Simulation summary

formula, symmetry, case, functional, remark, result
bare Al(111), -, "band of the skeletal bend at C bonded to Al and O (mixed with the skeletal bend at Al bonded to 9 Al and C; motion of the slab's own bonds; one mode per cell) at the reacting site after the step Mo(CO)6 → Mo(CO)5* + CO*, 1.1 nm² cell", GGA-PBEsol, not checked against measurements; the product may have lower forms, "infrared intensity (per cell, field normal to the surface) 0.1 km/mol"
α-quartz SiO2, P3221, "Ga on Si's site next to interstitial K, charge +1, spin 1/2, about C1 symmetry, nucleus: Si with 4 O at 1.60 to 1.62 Å, 3.53 Å from the atom with the most spin", PBEsol on HSE06 geometries, "HSE06, which gave the structure, may spread the hole too far", net spin on the atom (in its Voronoi cell) 0.000 electrons
"H elimination from AlH(N(CH3)2)* on Al-terminated NiAl(100), yielding Al(N(CH3)2)* + H*", -, -, harmonic transition-state theory on r²SCAN+rVV10//rev-vdW-DF2, the same calculation in rev-vdW-DF2 missed its lab check on barriers, "log10 of the forward rate constant in s⁻¹ (200 °C) 9.2; log10 of the forward rate constant in s⁻¹ (300 °C) 9.9; log10 of the forward rate constant in s⁻¹ (400 °C) 10.5; log10 of the backward rate constant in s⁻¹ (300 °C, per site at unit coverages) 8.6"
"wz-GaN:Mg,Si with 16.7% Mg and 16.7% Si as percentages of all cation sites", -, "(0001) film at -2% biaxial strain, one quasi-random Ga32Mg8Si8N48 cell, uniform polarization reversal through the layered hexagonal structure", GGA-PBEsol, the same calculation in r2SCAN+rVV10 missed its lab check; real films switch at far lower fields, intrinsic coercive field from the path's steepest slope (forward) 50.2 MV/cm; intrinsic coercive field from the path's steepest slope (backward) 50.6 MV/cm
LiNbO3-type LiTaO3, -, substitutional Sn on the Ta site, r²SCAN, -, Bader charge of the Sn atom (defect charge +1) 2.61 e
gaseous FePb2(hfac)6, -, "from the crystal with space group P-1, 1 formula unit per primitive cell, an ordered model of a disordered crystal", rev-vdW-DF2, -, dipole moment 0.00 D; mean Pb-O bond length 2.420 Å; mean Fe-O bond length 2.057 Å
amorphous 5:1:3 indium-gallium-zinc oxide, -, "O atom (bonded to 2 In and 2 Zn; 2.58 Å from the defect) at interstitial H (charge -1; as H on metal; nearest metals In at 1.8 Å, In at 2.0 Å, Zn at 2.5 Å, Zn at 2.7 Å and In at 2.9 Å)", HSE06 on r²SCAN geometries, such values missed their lab check; a learned potential made the glass; usually not the lowest form at this charge, quadrupole coupling C_Q of ¹⁷O -2.17 MHz
ZB InP, -, "P-vacancy pair (P_In–V_In), charge 0, spin 1/2, about Cs symmetry, nucleus: P with 4 P at 2.18 to 2.27 Å, part of the defect, 6.6 Å from the atom with the most spin", r²SCAN on HSE06 geometries, "a lower, rearranged state exists", net spin on the atom (in its Voronoi cell) 0.000 electrons
"titanium-doped rutile GeO2 (P42/mnm), 6.25% Ge-site substitution, 2.2×10²¹ cm⁻³", -, "periodic array of neutral dopants, at the undoped r2SCAN lattice, no spin-orbit coupling", LAK on r²SCAN geometries, not checked against measurements, calculated mean energy of the Ti d level in the gap (above the valence band edge) 2.93 eV; calculated bottom of the Ti d level in the gap (above the valence band edge) 2.86 eV; calculated top of the Ti d level in the gap (above the valence band edge) 2.98 eV; filling of the Ti d level in the gap 0.0 %; share on Ti of the Ti d level in the gap 86 %
4H-SiC, P63mc, "Fe on C's site, 4H polytype, quasi-cubic (k) C site, charge +1, 1 unpaired electron, Fe relaxed off the site, like an interstitial beside a vacancy", HSE, "from a small supercell, whose images affect the defect strongly", distance from Fe to Si (the nearest Si among the neighbors of Fe and of its starting site) 2.09 Å; stretching force constant between Fe and Si (the nearest Si among the neighbors of Fe and of its starting site) 15.7 eV/Å²; distance from Fe to Si (the 2nd nearest Si among the neighbors of Fe and of its starting site) 2.10 Å; stretching force constant between Fe and Si (the 2nd nearest Si among the neighbors of Fe and of its starting site) 14.7 eV/Å²; distance from Fe to Si (the 3rd nearest Si among the neighbors of Fe and of its starting site) 2.12 Å; stretching force constant between Fe and Si (the 3rd nearest Si among the neighbors of Fe and of its starting site) 13.0 eV/Å²
amorphous In-Ga oxide (In:Ga = 2:1), -, "Ga atom (neighbours O at 1.89, 1.89, 1.90 and 2.16 Å; H at 1.69 Å; nearest metal Ga at 3.09 Å; 1.69 Å from the defect) at interstitial H (charge -1; as H on metal; nearest metals Ga at 1.7 Å, In at 2.2 Å, In at 2.8 Å, Ga at 2.9 Å and Ga at 3.1 Å)", LAK ΔSCF on r²SCAN geometries, "not checked against measurements; a learned potential made the glass; the structure isn't a minimum in HSE06; usually not the lowest form at this charge; without the cell's charged background, about 0.2 eV higher per unit of positive charge", core-level Ga 2p binding-energy shift (relative to its element's mean in the defect-free film) -0.38 eV
"yttrium and tantalum co-doped Hf0.5Zr0.5O2, antipolar orthorhombic phase (Pbca), at 6.25% and 6.25% of cation sites, respectively", -, "clamped to the polar phase's (001) plane at +2% biaxial strain, in its own lowest orientation, one quasi-random Hf14Zr14Y2Ta2O64 cell", r²SCAN+rVV10, -, effective coordination number of Ta 6.7; mean bond length of Ta 2.062 Å; effective coordination number of O 3.4; mean bond length of O 2.150 Å
corundum (Al2O3), -, "Fe interstitial, neutral, 2 unpaired electrons", HSE06 (partly with r²SCAN force constants) + T-matrix, not checked against measurements; leaves out scattering by the defect's spin or reorientation, "lowest resonant phonon-scattering frequency (sharp or broad, from the scattering phase shifts) 2.9 THz"
HfO2, Pca21, "Al on Hf's site next to Ta on Hf's site, charge +1, spin 1/2, about C1 symmetry, nucleus: Hf with 7 O at 2.04 to 2.26 Å, 3.68 Å from the atom with the most spin", DD-PBE0 on HSE06 geometries, the electron may be partly the host's own; the isotropic part lacks core polarization, isotropic ¹⁷⁷Hf hyperfine coupling a -5.67 MHz; axial ¹⁷⁷Hf hyperfine coupling b (A∥ = a + 2b) 0.18 MHz
orthorhombic TiSi2 (titanium silicide), "Cmcm, no. 63", "S trapped at a vacancy of Ti, S next to 8 Si", PBEsol on rescaled r²SCAN geometries, not checked against measurements, "binding energy of interstitial S to the vacancy (positive if they attract, without zero-point energy) 3.11 eV; binding energy of interstitial S to the vacancy (positive if they attract, with zero-point energy from r2SCAN) 3.14 eV"
HfO2:Ti (12.5 cat%) in the monoclinic P21/c phase, -, "clamped to the polar phase's (001) plane at -2% biaxial strain, in its own lowest orientation, one quasi-random Hf28Ti4O64 cell", DFT-LDA, not checked against measurements, energy relative to the polar Pca21 film -49.5 meV per formula unit
cubic Mo, "Im-3m, no. 229", "Ti-P pair (Ti on Mo's site and P on Mo's site), 108-site supercell, 3.03 Å apart, on lattice sites 3.15 Å apart, sharing 4 host neighbours", r²SCAN, this method missed its lab check on indium's pairs in Cu and Ag, binding energy (positive if they attract) 0.016 eV
single Os adatom on the Pd(100) surface, -, -, transition-state theory on r²SCAN+rVV10 with PBEsol's prefactor, "this method missed its lab check on barriers; the adatom is metastable, as it's lower once it enters or rearranges the surface; the slab's magnetism may be an artefact", rate per path of hopping in the easiest direction (25 °C) 2e-11 s⁻¹; rate per path of hopping in the easiest direction (100 °C) 8.9e-07 s⁻¹; rate per path of hopping in the easiest direction (250 °C) 0.18 s⁻¹; rate per path of hopping in the easiest direction (400 °C) 160 s⁻¹
an N dangling bond (backed by two Si and one Ga) near the interface of Si3N4 on the polar faces of Al0.25Ga0.75N, -, "1.4 Å into the amorphous Si3N4 from interface 1, the metal face, (0001), of Al0.25Ga0.75N against Si3N4, total charge 0, reaction: N-H → bare N + H on a nearby anion", HISS, one path at one site in one model; not checked against measurements, reaction energy (final less initial state) 1.01 eV
extra Cu atom at an interstitial site near the SiO2/Si3N4 interface, -, "0.5 Å into the amorphous SiO2 from interface 2, bonded to 2 N + 2 O at charge +2, bonded to 1 N + 1 O + 2 Si at charge -1", TASK, one site in one model; a metastable level in HSE06; not converged with the cell's size; the same calculation in HSE06 missed its lab check, transition level above valence band of amorphous Si3N4 (0/-1) 2.81 eV
cubic Si, "Fd-3m, no. 227", "cleavage through a sheet of P on Si sites in the (111) plane, 3.9 P per nm² or 1 per 2 primitive cells of the plane, neutral cell, cut between atomic planes 2.36 Å apart", r²SCAN+rVV10 on r²SCAN geometries, not checked against measurements, "change in the rigid work of separation per P atom (from the pure crystal's) -1.55 eV; peak traction (in rigid separation, estimated at r2SCAN's peak opening) 18.0 GPa; relative change in the peak traction (from the pure crystal's, estimated at r2SCAN's peak opening) -20.7 %"
Ru, P63/mmc, "randomly placed Ta atoms on Ru sites, 6.2 per 100 lattice sites", GGA-PBEsol, -, "root-mean-square displacement of the atoms from their lattice sites 0.04 Å; largest principal strain against the perfect crystal at equal volume (in any cell, uncertain by up to 2 points) 0.2 %"
amorphous In-Ga-Zn oxide (In:Ga:Zn = 2:1:1), -, "O atom (bonded to 2 In, 1 Ga and 1 Zn; 3.03 Å from the defect) at an O vacancy holding two H (charge +2; as one H on metal and a hydroxyl; the missing O was bonded to 1 In, 2 Ga and 1 Zn; nearest metals Ga at 1.7 Å, Zn at 2.0 Å, In at 2.2 Å, Ga at 2.9 Å and In at 3.8 Å)", r²SCAN, "not checked against measurements; a learned potential made the glass; without the cell's charged background, about 0.2 eV higher per unit of positive charge; with the core hole its sign may differ", initial-state O 1s binding-energy shift (relative to its element's mean in the defect-free film) 0.68 eV; initial-state O 1s binding-energy shift (relative to the same atom without the defect) 0.18 eV
rock salt AlN with In on 8.33% of the cation sites and Y on 8.33% of the cation sites, -, "stress-free, one quasi-random Al40In4Y4N48 cell", GGA-PBEsol, not checked against measurements, lattice constant a 4.199 Å
Ru(EtCp)2 adsorbed on a free monolayer of WS2, -, "coverage 0.72 per nm², intact", RPBE-D3//r²SCAN+rVV10, not checked against measurements, adsorption energy (negative if bound) -0.77 eV
baddeleyite (ZrO2), -, substitutional Ba on the Zr site, HSE, -, displacement of the Ba atom from the lattice site (charge +2) 0.69 Å
a shorted capacitor of wurtzite ZnO (0001) between V-ended VN(111) electrodes, -, "8 cation planes thick, rock-salt VN strained to fit the film, single domain", r²SCAN+rVV10, "not checked against measurements; an electrode reconstructed; an interface reacted; carriers spilled into the film in r2SCAN+rVV10, so barriers and fields reflect a pinned band edge, not the interface", out-of-plane zero-field polarization of the structure in the film's middle (counted from the layered hexagonal structure) 88.7 μC/cm²; electric displacement field in the film's middle 91.8 μC/cm²
GaAlAs2 (P-4m2) with Mg on 6.25% of the Ga sites (6.8×10²⁰ cm⁻³), -, "ordered alloy, periodic array of neutral dopants, at the undoped r2SCAN lattice, no spin-orbit coupling", LAK on r²SCAN geometries, not checked against measurements, shift on doping of the lowest level into which the conduction band edge splits 0.033 eV; spectral weight of the lowest level into which the conduction band edge splits 49 %; shift on doping of the second-lowest level into which the conduction band edge splits 0.088 eV; spectral weight of the second-lowest level into which the conduction band edge splits 29 %; shift on doping of the third-lowest level into which the conduction band edge splits 0.547 eV; spectral weight of the third-lowest level into which the conduction band edge splits 11 %
α-GaN, -, "Ca-Fe pair (Ca_Ga–Fe_Ga), charge +1, spin 5/2, about Cs symmetry, nucleus: Ga with 4 N at 1.93 to 1.96 Å, 3.21 Å from the atom with the most spin, mean of 2 alike", HSE, the ground state is unsure; the isotropic part lacks core polarization, principal ⁶⁹Ga hyperfine value (smallest in size) 6.49 MHz; principal ⁶⁹Ga hyperfine value (middle in size) 7.23 MHz; principal ⁶⁹Ga hyperfine value (largest in size) 10.4 MHz
rhombohedral YOF, R-3m, Ag on Y's site, DD-RSH-CAM, less sure for a partly filled d or f shell; the host's gap may be too wide, transition level above valence band (0/-1) 2.62 eV; transition level below conduction band (0/-1) 5.91 eV; transition level above valence band (-1/-2) 3.52 eV; transition level below conduction band (-1/-2) 5.00 eV
GeS2 (amorphous), -, "one CO2 molecule, at one cell's lowest site, centred 2.67 Å from the nearest atom of the undisturbed glass, closest contact O to Ge 2.52 Å", r²SCAN+rVV10, not checked against measurements; a learned potential made the glass, "solution energy (from the free gas, negative if bound) -0.42 eV; zero-point correction to the solution energy 0.02 eV"
self-trapped holes (a peroxide at charge +2) in amorphous In-Zn oxide (In:Zn = 5:1), -, "mean over sites at the top of the valence band, Fermi level at the conduction band minimum, against the perfect film", HSE, "a learned potential made the glass; not checked against measurements, and a related check on crystals missed", formation energy (charge +2) 1.84 eV